DFT results

crystal	space group	case	method	remark	net spin moment of the cell [μB]	largest spin moment on one atom [μB]
MgZn2O3	Imm2, orthorhombic	Mn replacing Zn, 1 out of 10	mBJ	-	5	4.413
Bi2InSbS2Te4	-	neutral Bi-on-S antisite (next to 3 Bi, 2 In and 1 Sb) in a sheet, supercell of 20 atoms	DFT-PBEsol	doubtful: the moment doesn't fit the electron count, so bands are partly filled on this k-mesh	0.776	0.100